Computed values

formula  symmetry  method  states at the Fermi level [per eV per atom]
Fe2Co8Rh  C2/m  r2SCAN  0.72
CaPd2Al2  I4/mmm  r2SCAN  0.42
Sr2Mg3In4  #64  r2SCAN  0.52
V2MoRu  Fm-3m  r2SCAN  0.34
Ti12NbSn3  #47  r2SCAN  0.98
Y6ZnIn2  P-62m  r2SCAN  0.58
MgPd2P  #62  r2SCAN  0.26
BaPd4Bi12  #204  r2SCAN+rVV10  0.57